## a-HfO2 (6.7 OH/nm²), reaction [C4H10N]* + HfCl4 → Cl* + [C4H10N]HfCl3 at a full inhibitor layer of butylamine (bound by BuNH2 + OH* → C4H10N* + H2O; 4.2 per nm²), 1.19 nm² periodic slab, gas held at 10 Pa
transition-state theory on HSE06-D3(BJ)//r²SCAN+rVV10 results
remark: not checked against measurements; one patch of a glass that a learned potential made; with estimated vibrations
lg(r_net / s⁻¹) per site, competing pathways excluded, T = 150 °C: -0.4
lg(r_net / s⁻¹) per site, competing pathways excluded, T = 250 °C: -0.6
lg(r_net / s⁻¹) per site, competing pathways excluded, T = 350 °C: -0.7

## non-crystalline Si3N4 with 4.3 surface NH2 and 4.3 surface NH per square nanometer, reaction [C2H5S2]* + Ru(tmm)(CO)3 → [C2H5S2]Ru(tmm)(CO)2* + CO (Ru(tmm)(CO)3 = tricarbonyl(trimethylenemethane)ruthenium) at a full inhibitor layer of 1,2-ethanedithiol (bound by ethanedithiol + NH2* → C2H5S2* + NH3; 3.4 per nm²), less one molecule per cell,, in-plane cell area 1.16 nm²
rev-vdW-DF2//r²SCAN+rVV10 results
remark: not checked against measurements; an unconfirmed saddle; its edge-sharing tetrahedra may be unusually reactive; one patch of a glass that a learned potential made; the reference layer relaxed to a lower form; the slab has a lower form
TS energy relative to separated reactants: 1.17 eV

## model native oxide of Mo: a-MoO3, 4.1 OH nm⁻², bis(ethylcyclopentadienyl)ruthenium adsorbed on a full inhibitor layer of pyridine (bound by pyridine → C5H4N* + H*; 2.0 per nm²), less one molecule per cell,, in-plane cell area 1.46 nm²
transition-state theory on HSE06-D3(BJ)//r²SCAN+rVV10 results
remark: not checked against measurements; one patch of a glass that a learned potential made; with estimated vibrations
Arrhenius activation energy of molecular desorption at 250 °C: 0.86 eV
common logarithm of k_des in s⁻¹ for the molecularly adsorbed species leaving intact at 150 °C: 8.0
common logarithm of k_des in s⁻¹ for the molecularly adsorbed species leaving intact at 250 °C: 10.0
common logarithm of k_des in s⁻¹ for the molecularly adsorbed species leaving intact at 350 °C: 11.3

## Ru(0001), with a quarter layer of O in hcp hollows (2×2), reaction [C2H6N]* + Ru(EtCp)2 → EtCp* + [C2H6N]Ru(EtCp) (Ru(EtCp)2 = bis(ethylcyclopentadienyl)ruthenium) at a full inhibitor layer of (dimethylamino)trimethylsilane (bound by SiMe3(NMe2) → SiC3H9* + C2H6N*; 1.1 per nm²), 1.76 nm² cell
optB88-vdW//r²SCAN+rVV10 results
remark: not checked against measurements; a structure isn't fully relaxed
reaction energy between isolated reactants and isolated products: 2.78 eV

## bare Co(0001), reaction [C4H9O3P]H* + MoCl5 → [C4H9O3P]MoCl4* + HCl at a full inhibitor layer of butylphosphonic acid (bound by BuPO3H2 → PC4H10O3* + ½ H2; 5.4 per nm²), less one molecule per cell,, 1.47 nm² cell, gas at 10 Pa
transition-state theory on r²SCAN+rVV10 results
remark: not checked against measurements; an upper limit; each molecule is taken to wait as the bound ion; from a constrained structure, not a true saddle; the top may be a constrained point on the way into the layer; with estimated vibrations
log10 of the reaction probability at 400 °C: -2.2

## bare Cu(111), reaction [C4H7O2]* + Ru(EtCp)2 → EtCp* + [C4H7O2]Ru(EtCp)* (Ru(EtCp)2 = bis(ethylcyclopentadienyl)ruthenium) at a full inhibitor layer of butanoic acid (bound by nPrCOOH → C4H7O2* + ½ H2; 6.1 per nm²), less one molecule per cell,, 1.48 nm² cell, gas at 10 Pa
transition-state theory on rev-vdW-DF2//r²SCAN+rVV10 results
remark: not checked against measurements; a surface atom is drawn up, over an unknown barrier; from a constrained structure, not a true saddle; the final products' energy is unknown; with estimated vibrations
lg(r_net / s⁻¹) per site, competing pathways excluded, T = 150 °C: -64.1
lg(r_net / s⁻¹) per site, competing pathways excluded, T = 250 °C: -52.0
lg(r_net / s⁻¹) per site, competing pathways excluded, T = 350 °C: -43.7

## bare TiN(100) slab, reaction AlH3(NMe3) → AlH2(NMe3)* + H* (AlH3(NMe3) = trihydrido(trimethylamine)aluminium), 1.16 nm² periodic slab, gas held at 10 Pa
transition-state theory on rev-vdW-DF2//r²SCAN+rVV10 results
remark: this method missed its lab check on sticking probabilities; its electronic state is in doubt; with estimated vibrations
log10 k_fwd (k_fwd in s⁻¹, adsorbed reactant) at 250 °C: 0.8

## amorphous WO3 with 4.1 OH/nm² (model of the native oxide on W), reaction Mo(cht)(CO)3 → Mo(cht)(CO)2* + CO (Mo(cht)(CO)3 = tricarbonyl(cycloheptatriene)molybdenum), 1.46 nm² periodic slab, gas held at 10 Pa
transition-state theory on optB88-vdW//r²SCAN+rVV10 results
remark: r2SCAN+rVV10 missed its lab check on sticking probabilities; a structure isn't fully relaxed; one patch of a glass that a learned potential made; the path was followed in a higher electronic state
Arrhenius activation energy referenced to the adsorbed state at 250 °C: 1.64 eV
log10 k_fwd (k_fwd in s⁻¹, adsorbed reactant) at 250 °C: -2.2
common logarithm of the rate coefficient for the reverse process (per second) at 250 °C: 9.1
log10 of the reaction probability at 250 °C: -11.4

## Cu2O(100) with 5.6 μ-OH/nm² (a copper native-oxide model) bearing the O-WCl4* product of O-H* + WCl5 → O-WCl4* + HCl, reaction WCl4* + H2 → WHCl3* + HCl, in-plane cell area 1.43 nm²
r²SCAN+rVV10 results
length of the W-H bond created by the reaction, measured in the product: 1.69 angstrom

## clean W(110), reaction C2H5S* + H2O → C2H6S + OH* at a full inhibitor layer of diethyl sulfide (bound by Et2S → C2H5S* + C2H5*; 2.7 per nm²), in-plane cell area 1.48 nm²
optB88-vdW//r²SCAN+rVV10 results
remark: r2SCAN+rVV10 missed its lab check on layers' densities and losses; the reference surface relaxed to a lower form
activation barrier relative to the adsorbed state: 0.67 eV
TS energy relative to separated reactants: 0.33 eV
reaction energy to the adsorbed products, relative to the separated reactants: 0.05 eV
reaction energy between isolated reactants and isolated products: 1.58 eV
E(separated products) − E(separated reactants), with the surface annealed: 1.23 eV
gaseous product desorption energy: 1.52 eV

## Si(100)-2×1 fully covered by H–Si–Si–OH dimers with the same orientation along the row, reaction O-H* + Hf(NEtMe)4 → O-Hf(NEtMe)3* + HNEtMe (Hf(NEtMe)4 = tetrakis(ethylmethylamido)hafnium), 1.18 nm² periodic slab, gas held at 10 Pa
transition-state theory on r²SCAN+rVV10 results
remark: not checked against measurements; an upper limit
Arrhenius activation energy for product desorption into the gas phase at 250 °C: 0.79 eV
log10 of the pre-exponential of the product desorption step in s⁻¹ at 250 °C: 19.3
base-10 logarithm of the product desorption rate constant in s⁻¹ at 250 °C: 11.8

## bare cubic TaN(100), distorted, reaction C2H3O2* + H2 → AcOH + H* at a full inhibitor layer of acetic acid (bound by AcOH → C2H3O2* + ½ H2; 5.2 per nm²), 1.54 nm² cell
RPBE//r²SCAN+rVV10 results
remark: r2SCAN+rVV10 missed its lab check on layers' densities and losses; a structure isn't fully relaxed; the ideal slab's distortion is peculiar to this cell
reaction energy between isolated reactants and isolated products: 1.71 eV
gaseous product desorption energy: 0.56 eV

## amorphous SiO2 with 4.1 OH per nm², reaction [C8H17O3P]H* + Ru(EtCp)2 → [C8H17O3P]Ru(EtCp)* + EtCpH (Ru(EtCp)2 = bis(ethylcyclopentadienyl)ruthenium) at a full inhibitor layer of octylphosphonic acid (bound by OctPO3H2 + OH* → PC8H18O3* + H2O; 4.1 per nm²), less one molecule per cell,, 1.45 nm² cell, gas at 10 Pa
transition-state theory on r²SCAN+rVV10 results
remark: not checked against measurements; a higher saddle may lie on the way; from a constrained structure, not a true saddle; one patch of a glass that a learned potential made; the reference layer relaxed to a lower form; the slab has a lower form; with estimated vibrations
Arrhenius activation energy referenced to the adsorbed state at 250 °C: 2.80 eV
log10 of the forward prefactor in s⁻¹ at 250 °C, with the adsorbed state as the initial state: 11.1
log10 k_fwd (k_fwd in s⁻¹, adsorbed reactant) at 250 °C: -15.9
common logarithm of the rate coefficient for the reverse process (per second) at 250 °C: 7.3

## amorphous TiO2 with adsorbed O-Mo(PhEt)(PhEt·H)* (OH density 4.1 per nm²) from the addition of bis(ethylbenzene)molybdenum to O-H* with no gas-phase byproduct, reaction Mo(PhEt)(PhEt·H)* + H2 → Mo(PhEt·H)(H2)* + PhEt (with the co-reactant's H-H bond parted), 1.46 nm² periodic slab, gas held at 10 Pa
transition-state theory on rev-vdW-DF2//r²SCAN+rVV10 results
remark: not checked against measurements; a higher saddle may lie on the way; a lower path may exist; an unconfirmed saddle; from a constrained structure, not a true saddle; its electronic state is in doubt; one patch of a glass that a learned potential made; the precursor's own reaction is doubtful
lg(r_net / s⁻¹) per site, competing pathways excluded, T = 150 °C: -12.4
lg(r_net / s⁻¹) per site, competing pathways excluded, T = 250 °C: -9.3
lg(r_net / s⁻¹) per site, competing pathways excluded, T = 350 °C: -7.1
lg(r_net / s⁻¹) per site, competing pathways excluded, T = 450 °C: -5.6

## non-crystalline RuO2 skin on Ru(0001) carrying 3.8 OH groups per nm² (native oxide of ruthenium, modelled), reaction O-H* + Ru(tmm)(CO)3 → O-Ru(CO)3(tmm·H)* (Ru(tmm)(CO)3 = tricarbonyl(trimethylenemethane)ruthenium) at a full inhibitor layer of acetylacetone (enol) (bound by Hacac + OH* → C5H7O2* + H2O; 2.5 per nm²), in-plane cell area 1.57 nm²
optB88-vdW//r²SCAN+rVV10 results
remark: not checked against measurements; its electronic state is in doubt; one patch of a glass that a learned potential made
TS energy relative to separated reactants: 0.87 eV
activation barrier relative to the adsorbed state: 2.04 eV
increase in TS energy caused by the inhibitor, relative to the uninhibited surface, each at its best site: 1.06 eV
reaction energy to the adsorbed products, relative to the separated reactants: -0.04 eV

## Ge(100)-(2×1), with one H on each dimer atom, AsH3 adsorbed, 1.28 nm² cell, gas at 10 Pa
transition-state theory on optB88-vdW//r²SCAN+rVV10 results
remark: not checked against measurements
base-10 logarithm of the equilibrium fractional coverage of the intact adsorbate at 250 °C, without reactions: -8.6

## clean Ir(111), bis(cyclopentadienyl)ruthenium adsorbed, 1.02 nm² periodic slab, gas held at 10 Pa
transition-state theory on rev-vdW-DF2//r²SCAN+rVV10 results
remark: this method missed its lab check on desorption; crowded by its periodic images; the adsorbed molecule has a nearly broken bond
base-10 logarithm of the equilibrium fractional coverage of the intact adsorbate at 250 °C, without reactions: 0.0

## bare Rh(111), reaction Ru(EtCp)2 → C14H17Ru* + H* (by C-H scission; Ru(EtCp)2 = bis(ethylcyclopentadienyl)ruthenium) at a full inhibitor layer of (dimethylamino)trimethylsilane (bound by SiMe3(NMe2) → SiC5H14N* + ½ H2; 2.0 per nm²), less one molecule per cell,, 0.99 nm² cell, gas at 10 Pa
transition-state theory on r²SCAN+rVV10 results
remark: not checked against measurements; r2SCAN+rVV10's magnetism here may be an artefact; with estimated vibrations
common logarithm of the rate coefficient for the reverse process (per second) at 250 °C: 5.7
log10 of the reaction probability at 250 °C: -0.1

## amorphous Al2O3 with 7.2 × 10¹⁴ F atoms/cm², reaction Ru(tmm)(CO)3 → Ru(tmm)(CO)2* + CO (Ru(tmm)(CO)3 = tricarbonyl(trimethylenemethane)ruthenium) at a full inhibitor layer of aniline (bound by aniline → aniline*; 0.9 per nm²), 1.11 nm² periodic slab, gas held at 10 Pa
transition-state theory on HSE06-D3(BJ)//r²SCAN+rVV10 results
remark: not checked against measurements; an unconfirmed saddle; one patch of a glass that a learned potential made; the slab has a lower form; with estimated vibrations
lg(r_net / s⁻¹) per site, competing pathways excluded, T = 150 °C: -15.2
lg(r_net / s⁻¹) per site, competing pathways excluded, T = 250 °C: -12.5
lg(r_net / s⁻¹) per site, competing pathways excluded, T = 350 °C: -10.6

## Si0.5Ge0.5(100)-(2×1), with one H on each dimer atom, reaction Si-H* + Si3H8 → Si-SiH(SiH3)2* + H2, 1.22 nm² cell, gas at 10 Pa
transition-state theory on optB88-vdW//r²SCAN+rVV10 results
remark: r2SCAN+rVV10 missed its lab check on sticking probabilities; one random arrangement of the alloy; with estimated vibrations
lg(r_net / s⁻¹) per site, competing pathways excluded, T = 150 °C: -16.7
lg(r_net / s⁻¹) per site, competing pathways excluded, T = 250 °C: -13.5
lg(r_net / s⁻¹) per site, competing pathways excluded, T = 350 °C: -11.3
lg(r_net / s⁻¹) per site, competing pathways excluded, T = 450 °C: -9.7